Calculated properties

Lu2Rb3Sc7Te12 (C2/m), species: Rb
functional: r2SCAN+rVV10
mean energy to give off all its Rb as a solid: 1.27 eV per Rb atom
maximum weight loss as Rb: 10.5 %